w-AlN, Ni substituting for Al
functional: r2SCAN meta-GGA
Bader charge of the Ni atom in charge state +2: 1.21 e
Bader charge of the Ni atom in charge state +1: 1.21 e
Bader charge of the Ni atom in charge state 0: 1.19 e
Bader charge of the Ni atom in charge state -1: 1.02 e
Bader charge of the Ni atom in charge state -2: 0.54 e

zinc-blende GaSb (space group F-43m), Ni on Ga's site
functional: r2SCAN+rVV10
remark: this charge state isn't settled
Bader charge of the Ni atom in charge state 0: -0.08 e
Bader charge of the Ni atom in charge state -2: -0.17 e

NiCl2(10-14) slab, top Ni atom (originally bonded to 5 Cl) carrying 2 PF3, 1.44 nm² supercell
functional: r2SCAN+rVV10
remark: another spin state is close in energy
Bader charge on Ni: 0.94 e
combined Bader charge of the ligands: 0.21 e
outward shift of the Ni atom: 0.62 Å
minimum Ni-surface bond length: 2.40 Å
number of bonds anchoring the nickel atom to the surface that remain: 4

rutile TiO2 (space group P42/mnm), Ni on Ti's site
functional: r2SCAN meta-GGA
Bader charge of the Ni atom in charge state 0: 1.62 e
Bader charge of the Ni atom in charge state -1: 1.53 e
Bader charge of the Ni atom in charge state -2: 1.38 e

zinc-blende GaAs (space group No. 216), Ni interstitial defect
functional: r2SCAN meta-GGA
Bader charge of the Ni atom in charge state +1: 0.11 e
Bader charge of the Ni atom in charge state 0: -0.04 e